Within r2SCAN on HSE06 geometries, B on C's site next to Be on C's site in C (space group Fd-3m) (charge 0, spin 1/2, about Cs symmetry, nucleus: C with 4 C at 1.53 to 1.55 Å, 2.41 Å from the atom with the most spin, mean of 2 alike) (remark: probably depends on the cell's size; in a test radical the isotropic part was over 25% off the all-electron value) is found to have an isotropic ¹³C hyperfine coupling constant of 11.5 MHz and an axial component b of the carbon-13 hyperfine tensor (A∥ = a + 2b) of 4.25 MHz.

Within HSE06, platinum substituting for silicon (Pt_Si) in 4H-SiC (4H polytype, charge -1, spin 3/2, on the hexagonal site of Si, about C3v symmetry, nucleus: C with 4 Si at 1.87 to 1.90 Å, 4.8 Å from the atom with the most spin, mean of 3 alike) is found to have an isotropic ¹³C hyperfine coupling constant of 3.92 MHz, an axial component b of the carbon-13 hyperfine tensor (A∥ = a + 2b) of 0.59 MHz, a local spin population from Voronoi analysis of 0.016 electrons, a s contribution to the site's PAW-sphere spin magnetisation of 0.002 electrons and a p-projected spin magnetization within the atom's PAW sphere of 0.008 electrons.